DFT results

Formula & System & Method & Remark & Result \\
\hline
α-cristobalite SiO2(101) with 4.9 single silanols per nm² & reaction OH* + CF3COOH → O2CCF3* + H2O (surface group's replacement), 1.63 nm² cell & RPBE//r²SCAN+rVV10 & not checked against measurements; a higher saddle may lie on the way; the saddle covers only a later part of the step & activation barrier (from the adsorbed state) 1.26 eV; transition-state energy (relative to the separated reactants) 1.07 eV; reverse barrier (from the adsorbed products) 0.83 eV \\
Si(111) with one H on each top Si atom & etch step (*Si)3SiH + Cl2(g) → (*Si)3SiCl + HCl(g) (Cl2 replacing H), A = 1.15 nm² per surface cell & HSE06-D3(BJ)//r²SCAN+rVV10 with a CCSD(T) cluster correction & r2SCAN+rVV10 missed its lab check on barriers; a lower path may exist & activation barrier (from the adsorbed state) 0.76 eV; transition-state energy (relative to the separated reactants) 0.61 eV; reverse barrier (from the adsorbed products) 3.54 eV; overall barrier (largest rise from any state to a later one, desorption included) 0.76 eV \\
bare TiN(100) & reaction [CH3O]* + Mo(NtBu)2(NMe2)2 → NMe2* + [CH3O]Mo(NtBu)2(NMe2) (Mo(NtBu)2(NMe2)2 = bis(tert-butylimido)bis(dimethylamido)molybdenum) at a full inhibitor layer of trimethoxy(propyl)silane (bound by Si(nPr)(OMe)3 → SiC5H13O2* + CH3O*; 1.7 per nm²), 1.78 nm² cell & optB88-vdW//r²SCAN+rVV10 & not checked against measurements; a higher saddle may lie on the way; an unconfirmed saddle; its electronic state is in doubt & activation barrier (from the adsorbed state) 1.89 eV \\
bare (0001) face of ruthenium & reaction Si(nPr)Cl3 → SiC3H7* + Cl* + Cl* + Cl* (Si(nPr)Cl3 = trichloro(propyl)silane), slab cell with a surface area of 1.01 nm² & RPBE//r²SCAN+rVV10 & r2SCAN+rVV10 missed its lab check on barriers & activation barrier (from the adsorbed state) 0.67 eV; transition-state energy (relative to the separated reactants) 1.41 eV \\
hydroxylated α-Al2O3(0001), with 5.1 terminal OH and 5.1 bridging OH per nm² & reaction O-H* + SiMe3(NMe2) → O-SiMe3* + HNMe2 (first ligand exchange), lateral cell area of 1.37 nm² & rev-vdW-DF2//r²SCAN+rVV10 & r2SCAN+rVV10 missed its lab check on barriers & activation barrier (from the adsorbed state) 0.74 eV; transition-state energy (relative to the separated reactants) 0.09 eV; reverse barrier (from the adsorbed products) 1.27 eV \\
Cu2O(100) with a bridging OH density of 5.6 nm⁻², as a model of the native oxide on Cu & reaction OH* + AcOH → OAc* + H2O (AcOH = acetic acid), slab cell with a surface area of 1.43 nm² & rev-vdW-DF2//r²SCAN+rVV10 & r2SCAN+rVV10 missed its lab check on barriers & activation barrier (from the adsorbed state) 0.49 eV; transition-state energy (relative to the separated reactants) -0.30 eV \\
La2Si2O7 glass & reaction Si-O + H2O → Si-OH + H-O of one molecule with one Si-O bond, mean from a sample of 3 typical bonds & PBE0-D3(BJ) on r²SCAN+rVV10 geometries & barely checked against measurements; a learned potential made the glass; probably about 0.2 eV too low, to judge by coupled cluster on molecules; the search is unsure in glasses with a metal; at some sites the attacked bond doesn't fully break; a higher saddle may lie on the way; at some sites a higher saddle may lie on the way; at some sites it includes the molecule's move from another atom, where it may react more easily & activation barrier (from the molecule's lowest state beside the bond) 1.42 eV \\
bare (110) face of tungsten & reaction [C2H3O2]* + WCl5 → Cl* + [C2H3O2]WCl4* at a full inhibitor layer of acetic acid (bound by AcOH → C2H3O2* + ½ H2; 7.4 per nm²), slab cell with a surface area of 1.48 nm² & rev-vdW-DF2//r²SCAN+rVV10 & not checked against measurements; from a constrained structure, not a true saddle; the adsorbed precursor is ionized, so this holds only at about one per cell & activation barrier (from the adsorbed state) 4.28 eV \\
H-precovered Si(001)-(2×1), reaction site excepted, with one C atom in the subsurface directly under the site & reaction Cl* + H* → HCl(g) (recombinative desorption) at the two atoms of one dimer (Si-Cl and Si-H), lateral cell area of 2.36 nm² & r²SCAN+rVV10 & this method missed its lab check on barriers; no saddle was found & activation barrier 3.16 eV \\
H-terminated Ge(100)-(2×1) (one H per dimer atom) & etch step (*Ge)2(*GeH)GeH + HF(g) → (*Ge)2(*GeH)GeF + H2(g) (HF replacing H), 1.28 nm² slab model & HSE06-D3(BJ)//r²SCAN+rVV10 with a ωB97M-V cluster correction & r2SCAN+rVV10 missed its lab check on barriers & activation barrier (from the adsorbed state) 1.63 eV; transition-state energy (relative to the separated reactants) 1.45 eV; reverse barrier (from the adsorbed products) 1.80 eV \\
Si0.5Ge0.5(100)-(2×1), with one F on each dimer atom & etch step F(g) → F (on the site's own Si), with the surface's Ge-Si (the named bond) parted (the first reaction of F• near the Si-Ge dimer bond of (*Ge)2(*GeF)SiF), at a site where one Si atom starts bonded to F at 1.59, Ge at 2.38, Ge at 2.39, Ge at 2.46 Å, 1.22 nm² cell & HSE06-D3(BJ)//r²SCAN+rVV10 & this method missed its lab check on barriers; a barrierless path may exist; a lower path may exist; another bond may react more easily; its electronic state is in doubt; one random arrangement of the alloy; semilocal DFT tends to lower or remove radicals' barriers; the etchant has already bound at the start; the saddle may be that of another motion & activation barrier (from the start of the path) 0.45 eV; transition-state energy (relative to the separated reactants) -2.10 eV \\
clean GaN(000-1)-2×2 with Ga adatoms & reaction Ga(CH3)3(g) → Ga(CH3)2* + CH3* (dissociative adsorption; Ga(CH3)2 goes to the N rest atom and CH3 to the Ga adatom) at an adatom and the nearest rest atom (bare Ga and bare N), 1.05 nm² cell & HSE06-D3(BJ)//r²SCAN+rVV10 & r2SCAN+rVV10 missed its lab check on barriers & activation barrier (from the adsorbed state) 0.02 eV; transition-state energy (relative to the separated reactants) -2.52 eV; reverse barrier 1.29 eV \\
hydroxylated monoclinic ZrO2(-111), with 4.5 bridging OH per nm², carrying the product of O-H* + Ru(EtCp)2 → O-Ru(EtCp)* + EtCpH & reaction Ru(EtCp)* + H2 → RuH(EtCp)* + H* (with that H on an atom that held the fragment), slab cell with a surface area of 1.33 nm² & rev-vdW-DF2//r²SCAN+rVV10 & not checked against measurements; the precursor's own reaction is doubtful & activation barrier (from the adsorbed state) 0.55 eV; transition-state energy (relative to the separated reactants) 0.41 eV; reaction energy (from the separated reactants to the adsorbed products) 0.19 eV \\
GaAs (001) (beta2(2x4) reconstruction, otherwise clean) & reaction Ga(CH3)2* → GaCH3* + CH3* (decomposition of an adsorbed fragment; the group's CH3 moves to a surface Ga atom that is two bonds from its site, and its Ga atom bonds to a surface As atom that is bonded to its site) at a threefold atom at the trench's edge and the dimer atom that it bears (Ga-CH3 and As-Ga(CH3)2), lateral cell area of 2.55 nm² & rev-vdW-DF2//r²SCAN+rVV10 & r2SCAN+rVV10 missed its lab check on barriers; the surface rearranged as it relaxed & activation barrier 1.22 eV; reverse barrier 0.85 eV \\
disordered RuO2 layer on Ru(0001), with 3.8 OH per nm² (a model of ruthenium's native oxide) & reaction Ru(tmm)(CO)3 → C7H5O3Ru* + H* (by C-H scission; Ru(tmm)(CO)3 = tricarbonyl(trimethylenemethane)ruthenium), 1.57 nm² cell & rev-vdW-DF2//r²SCAN+rVV10 & r2SCAN+rVV10 missed its lab check on barriers; includes a change of the surface's moments; its electronic state is in doubt; one patch of a glass that a learned potential made; the adsorbed molecule has a nearly broken bond & activation barrier (from the adsorbed state) 1.18 eV \\
bare (0001) face of cobalt & reaction MoOCl4 → MoCl4* + O*, slab cell with a surface area of 0.84 nm² & r²SCAN+rVV10 & this method missed its lab check on barriers; other bonds change too; the adsorbed molecule has a nearly broken bond; the path was followed in a higher electronic state & activation barrier (from the adsorbed state) 0.86 eV \\